{"formula": "orthorhombic lithium aluminum telluride", "sg": "Amm2, #38", "xc": "PBE+D3(BJ)", "formation energy [eV per atom]": -0.48}
{"formula": "monoclinic TaNbO₄", "sg": "P2₁/c, #14", "xc": "DFT-r2SCAN", "formation energy [eV per atom]": -2.83}
{"formula": "ZrNiSi2", "sg": "Pmn21", "xc": "MACE-MPA-0 (machine-learned potential)", "formation energy [eV per atom]": -0.64}
{"formula": "trigonal Mo₂S₃Se", "sg": "P3m1, #156", "xc": "revTPSS", "remark": "doubtful: it includes the strain energy of another functional's geometry", "formation energy [eV per atom]": -0.84}
{"formula": "trigonal CaHg₂SnO₅", "sg": "P3m1, #156", "xc": "r²SCAN+D3(BJ)", "formation energy [eV per atom]": -1.20}
{"formula": "trigonal AlBNP", "sg": "P3m1, #156", "xc": "SCAN", "formation energy [eV per atom]": -0.92}
{"formula": "tetragonal HgFI", "sg": "P4̄m2, #115", "xc": "SevenNet-l3i5+D3(BJ) (machine-learned potential)", "formation energy [eV per atom]": -0.96}
{"formula": "monoclinic ZrSi₃C₂Ge₂", "sg": "Pm, #6", "xc": "DFT-PBEsol", "formation energy [eV per atom]": 0.10}
{"formula": "Li2MgPb", "sg": "P63/mmc", "xc": "DFT-PBEsol", "formation energy [eV per atom]": -0.25}
{"formula": "hexagonal IrAl₃", "sg": "P6̄m2, #187", "xc": "MACE-MPA-0 (machine-learned potential)", "formation energy [eV per atom]": -0.33}
{"formula": "trigonal Ge₇Si", "sg": "P3m1, #156", "xc": "DFT-PBEsol", "formation energy [eV per atom]": 0.01}
{"formula": "ZrSSe", "case": "ultrathin sheet", "xc": "DFT-PBEsol", "formation energy [eV per atom]": -1.45}
{"formula": "HgSiSb2", "sg": "P4/mmm", "xc": "MACE-MPA-0 (machine-learned potential)", "formation energy [eV per atom]": 0.28}
{"formula": "tetragonal tantala", "sg": "I4/mmm, #139", "expt.": "Ta2O5 (phase not stated): formation enthalpy -2050 kJ/mol (298 K)", "xc": "DFT-PBEsol", "formation energy [eV per atom]": -2.73}
{"formula": "monoclinic TiV₂NbS₈", "sg": "Pm, #6", "xc": "DFT-PBEsol", "formation energy [eV per atom]": -0.90}
{"formula": "hexagonal WReSe₄", "sg": "P6̄m2, #187", "xc": "PBE+D3(BJ)", "formation energy [eV per atom]": -0.32}
{"formula": "hexagonal RuBC", "sg": "P6₃mc, #186", "xc": "DFT-PBE", "formation energy [eV per atom]": 0.25}
{"formula": "Zn5S2SeTe2", "sg": "R3m", "xc": "MACE-MPA-0 (machine-learned potential)", "formation energy [eV per atom]": -0.61}
{"formula": "Co2Si", "sg": "P63/mmc", "expt.": "Co2Si (Pnma): formation enthalpy -115 kJ/mol (298 K)", "xc": "DFT-PBE", "remark": "doubtful", "formation energy [eV per atom]": -0.38}
{"formula": "tetragonal Sr₂HfZrO₆", "sg": "P4/mcc, #124", "xc": "DFT (LDA)", "formation energy [eV per atom]": -3.92}
{"formula": "orthorhombic YScBN₃", "sg": "Imm2, #44", "xc": "WC", "remark": "doubtful: it includes the strain energy of another functional's geometry", "formation energy [eV per atom]": -1.19}
{"formula": "cubic PbAsO₃", "sg": "Fm3̄m, #225", "xc": "MACE-MPA-0 (machine-learned potential)", "formation energy [eV per atom]": -1.16}
{"formula": "tetragonal Cu₂HgSiSe₄", "sg": "I4̄, #82", "xc": "PBE+D3", "formation energy [eV per atom]": -0.24}
{"formula": "orthorhombic TiMo₂Si₆", "sg": "C222, #21", "xc": "DFT (LDA)", "formation energy [eV per atom]": -0.61}
{"formula": "AgCd", "sg": "P4/mmm", "expt.": "AgCd (Pm-3m): formation enthalpy -10.9 kJ/mol (298 K)", "xc": "PET-OMat-S (machine-learned potential)", "remark": "doubtful: it relaxed to a cell whose proportions differ from the given one's by over 8%", "formation energy [eV per atom]": -0.07}
{"formula": "rock-salt tin(II) telluride", "sg": "Fm3̄m, #225", "expt.": "formation enthalpy -15.04 kcal/mol", "xc": "DFT-PBEsol", "formation energy [eV per atom]": -0.29}
{"formula": "orthorhombic PtAg₂H₂", "sg": "Immm, #71", "xc": "revTPSS", "remark": "doubtful: it includes the strain energy of another functional's geometry", "formation energy [eV per atom]": 0.20}
{"formula": "orthorhombic Ta₂Se₅", "sg": "Pmmn, #59", "xc": "LAK", "remark": "doubtful: it includes the strain energy of another functional's geometry", "formation energy [eV per atom]": -0.57}
{"formula": "monoclinic YScInN₃", "sg": "Cm, #8", "xc": "DFT-PBEsol", "formation energy [eV per atom]": -1.23}
{"formula": "TaTe2", "case": "sheet", "xc": "DFT-PBEsol", "formation energy [eV per atom]": -0.30}
{"formula": "orthorhombic NaBTe₂", "sg": "Amm2, #38", "xc": "DFT-PBE", "formation energy [eV per atom]": -0.05}
{"formula": "Co3Mn2RuO8", "sg": "C2/m", "xc": "PBE+U", "formation energy [eV per atom]": -1.59}